Calculated properties

Formula, Symmetry, measured, Functional, Energy of formation [eV/atom]
Tl₃PaSb₃S₈, "R-3m, No. 166", -, r2SCAN+rVV10, -0.67
AlS, Pnnm, -, DFT-r2SCAN, -0.97
rubidium sodium indium fluoride (Rb₃Na₂InF₉), "P-3m1, No. 164", -, DFT-r2SCAN, -2.77
sodium lead manganese bromide (Na₂PbMnBr₈), "P2/m, No. 10", -, r2SCAN+U+rVV10, -1.09
copper silicide (Cu₃Si), "C2/m, No. 12", Cu3Si (phase not stated): formation enthalpy -13.6 kJ/mol, DFT-r2SCAN, 0.00
Ba-Au-In compound Ba₃Au₄In₄, "I-43m, No. 217", -, DFT-r2SCAN, -0.62
potassium erbium copper selenide (KEr₂Cu₃Se₅), "Cmcm, No. 63", -, DFT-r2SCAN, -1.31
KTlPo₂, "I4/mcm, No. 140", -, r2SCAN+rVV10, -0.53
Zr3FeSi3, C2/m, -, DFT-r2SCAN, -0.85
Rb3NaIr2O9, P63/mmc, -, DFT-r2SCAN, -1.23
Ir-Cu-Zn compound Ir₂Cu₃Zn₄, "C2/m, No. 12", -, DFT-r2SCAN, -0.15
strontium magnesium ruthenium oxide (Sr₃MgRu₂O₉), "P-3m1, No. 164", -, DFT-r2SCAN, -2.34